Calculated properties

Ac1 B1 Pd2 (space group P6₂22, no. 180) | r2SCAN | formation enthalpy -0.60 eV per atom